Crystal; System; Method; Remark; Result
acetylacetone (enol) adsorbed on Si(111), with one CH3 on each top Si atom; non-dissociative adsorption, θ = 0.87 nm⁻²; r2SCAN+rVV10; -; "Bader charge on the adsorbate (net, positive for electron loss) -0.01 e; ΔE_vac on adsorption -0.13 eV"
Me-amd adsorbed on Al/Ni-terminated NiAl(110); Me-amd: N,N'-dimethylacetamidinate; rev-vdW-DF2; -; "Bader charge on the adsorbate (net) -0.90 e; work function shift on adsorption at 1 adsorbate per 0.94 nm² -1.31 eV; highest harmonic vibrational frequency of the adsorbate 3085 cm^-1"
Al(CH₃)₂Cl adsorbed on the N-precovered Al-terminated θ-CuAl₂(001) surface (10.9 N atoms/nm²); periodic surface cell of 1.46 square nanometres; rev-vdW-DF2; "the surface itself rearranges; may include a further rebuilding of the surface"; "Bader charge on the adsorbate (net) -0.05 e; adsorption-induced work function shift Δφ 0.29 eV; highest harmonic vibrational frequency of the adsorbate 2990 cm^-1"
SiHN(CH₃)₂ on Mo(111); -; rev-vdW-DF2; -; "Bader charge on the adsorbate (net) -0.60 e; work function shift on adsorption at 1 adsorbate per 1.2 nm² -0.42 eV; highest harmonic vibrational frequency of the adsorbate 2980 cm^-1"
CCCHCO on Ru(10-11); -; rev-vdW-DF2; -; "Bader charge on the adsorbate (net) -1.22 e; work function shift on adsorption at 1 adsorbate per 0.93 nm² 0.00 eV; highest harmonic vibrational frequency of the adsorbate 3034 cm^-1"
SiCl on Co/Si-terminated CoSi(100) with 16.2 preadsorbed Si atoms per nm²; periodic surface cell of 1.17 square nanometres; rev-vdW-DF2; "the surface itself rearranges; the layer rearranges into a lower form than its reference; an adsorbed state may be short-lived; the layer is metastable"; "Bader charge on the adsorbate (net) 0.02 e; adsorption-induced work function shift Δφ 0.35 eV; highest harmonic vibrational frequency of the adsorbate 512 cm^-1"
TiN(111) with a full layer of O in place of the next N layer, with adsorbed NO; non-dissociative adsorption, θ = 1.08 nm⁻²; r2SCAN+rVV10; "an idealized termination; a bond of the surface opens"; "Bader charge on the adsorbate (net, positive for electron loss) -0.43 e; ΔWF on adsorption -0.39 eV; absolute Hirshfeld spin moment of the adsorbate 1.36 μB"
SiH4 adsorbed on α-cristobalite SiO2(101) with 4.9 Si-H per nm²; coverage 0.61 per nm², intact; r2SCAN+rVV10; -; "Bader charge on the adsorbate (net, positive for electron loss) 0.01 e; ΔE_vac on adsorption 0.02 eV"
atomic H adsorbed on Si-terminated CoSi2(111) precovered with 13.5 Si per nm²; periodic surface cell of 1.12 square nanometres; rev-vdW-DF2; -; "Bader charge on the adsorbate (net) -0.60 e; adsorption-induced work function shift Δφ -0.09 eV; highest harmonic vibrational frequency of the adsorbate 2048 cm^-1"
acetic acid adsorbed on fluorinated monoclinic ZrO2(-111), with 18.0 F per nm²; non-dissociative adsorption, θ = 0.75 nm⁻²; r2SCAN+rVV10; "the surface is metastable, as it has a lower form; a bond of the surface opens"; "Bader charge on the adsorbate (net, positive for electron loss) 0.10 e; ΔE_vac on adsorption -0.73 eV"
SiCl2OC(CH3)(CHC(CH3)(O)) adsorbed on Ni/Si-terminated NiSi(010) (axes b < a < c); -; rev-vdW-DF2; -; "Bader charge on the adsorbate (net) -1.68 e; work function shift on adsorption at 1 adsorbate per 1.73 nm² -0.34 eV; highest harmonic vibrational frequency of the adsorbate 3037 cm^-1"
H₂* on H-precovered Rh(211), 15.0 H nm⁻²; periodic surface cell of 1.07 square nanometres; rev-vdW-DF2; "a pose with a barely broken bond is lower; an adsorbed state may be short-lived; only a state on top of the layer, and a chemisorbed one may have been missed; it may split as it lands"; "Bader charge on the adsorbate (net) -0.01 e; adsorption-induced work function shift Δφ -0.01 eV; highest harmonic vibrational frequency of the adsorbate 4272 cm^-1"
HBr adsorbed on β-Si3N4(0001) with 6.0 F and 6.0 NH per nm²; coverage 0.67 per nm², intact; r2SCAN+rVV10; -; "Bader charge on the adsorbate (net, positive for electron loss) 0.03 e; ΔE_vac on adsorption -0.11 eV"
atomic F adsorbed on aminated monoclinic HfO2(001), with 3.8 bridging NH2 and 3.8 bridging OH per nm²; coverage of 0.95 nm⁻²; r2SCAN+rVV10; "the surface is metastable, as it has a lower form; a bond of the surface opens"; "Bader charge on the adsorbate (net, positive for electron loss) -0.78 e; ΔE_vac on adsorption -0.26 eV; absolute Hirshfeld spin moment of the adsorbate 0.00 μB"
O-precovered (7.3 atoms/nm²) Si termination of tetragonal MoSi₂(112) with one H adatom added; periodic surface cell of 1.24 square nanometres; rev-vdW-DF2; "the surface itself rearranges; the layer rearranges into a lower form than its reference; the layer has a lower arrangement that the search missed; may include a further rebuilding of the surface"; "Bader charge on the adsorbate (net) -0.62 e; adsorption-induced work function shift Δφ -0.10 eV; highest harmonic vibrational frequency of the adsorbate 1975 cm^-1"
Al(CH3CH(CH2)CH3)(MeCp) adsorbed on Al/Sc-terminated Al3Sc(111); -; rev-vdW-DF2; some starts fell apart, so it may be short-lived; "Bader charge on the adsorbate (net) -0.39 e; work function shift on adsorption at 1 adsorbate per 2.03 nm² -0.36 eV; highest harmonic vibrational frequency of the adsorbate 3116 cm^-1"
HF adsorbed on fluorinated α-Al₂O₃(0001) with 5.1 terminal F and 5.1 bridging F per nm²; non-dissociative adsorption, θ = 0.73 nm⁻²; r2SCAN+rVV10; a bond of the surface opens; "Bader charge on the adsorbate (net, positive for electron loss) -0.04 e; ΔE_vac on adsorption -0.56 eV"
acetic acid adsorbed on a free monolayer of WSe2; non-dissociative adsorption, θ = 0.66 nm⁻²; r2SCAN+rVV10; -; "Bader charge on the adsorbate (net, positive for electron loss) -0.02 e; ΔE_vac on adsorption -0.11 eV"
SiCl₄ adsorption complex on OH-covered amorphous InGaZnO₄, with 6.9 OH groups/nm²; non-dissociative adsorption, θ = 0.86 nm⁻²; r2SCAN+rVV10; "one small patch, and a learned potential made the glass; the surface is metastable, as it has a lower form; at best metastable, as a reacted form is lower in r2SCAN+rVV10"; "Bader charge on the adsorbate (net, positive for electron loss) 0.07 e; ΔE_vac on adsorption 0.73 eV"
adsorbed Ti[CH₃CH(CH₃)O]2 on the aluminum-terminated (110) surface of Al₃Ti; -; rev-vdW-DF2; -; "Bader charge on the adsorbate (net) -0.57 e; work function shift on adsorption at 1 adsorbate per 1.4 nm² -0.95 eV; highest harmonic vibrational frequency of the adsorbate 3014 cm^-1"
acetylacetone (enol) adsorbed on fluorinated β-Ga2O3(010), with 2.9 terminal F and 8.7 bridging F per nm²; non-dissociative adsorption, θ = 0.73 nm⁻²; r2SCAN+rVV10; the surface is metastable, as it has a lower form; "Bader charge on the adsorbate (net, positive for electron loss) 0.16 e; ΔE_vac on adsorption -1.30 eV"
Ta(HCl)NCl₃* on the N-terminated ε-TaN(10-11) surface; -; rev-vdW-DF2; some starts fell apart, so it may be short-lived; "Bader charge on the adsorbate (net) -1.26 e; work function shift on adsorption at 1 adsorbate per 1.12 nm² 0.10 eV; highest harmonic vibrational frequency of the adsorbate 2015 cm^-1"
TiCl4 adsorbed on GaN(0001), with H on three in four of the top Ga atoms; coverage 0.95 per nm², intact; r2SCAN+rVV10; "the slab has an unscreened polarization field; a bond of the surface opens"; "Bader charge on the adsorbate (net, positive for electron loss) -0.09 e; ΔE_vac on adsorption -0.24 eV"
Si(nPr)(OMe)3 adsorbed on bare α-MoO3(010); non-dissociative adsorption, θ = 0.77 nm⁻²; r2SCAN+rVV10; at best metastable, as a reacted form is lower in r2SCAN+rVV10; "Bader charge on the adsorbate (net, positive for electron loss) 0.04 e; ΔE_vac on adsorption -0.40 eV"